PBEsol predicts that Ag2Al2Se3Te in C2 has a transverse speed of sound in a polycrystal of 1.857 km/s and an elastic Debye temperature of 211.7 K.

PBEsol gives Rb2K2Ag2AsP in Pm, no. 6 a transverse speed of sound in a polycrystal of 1.652 km/s and an elastic Debye temperature of 177.4 K.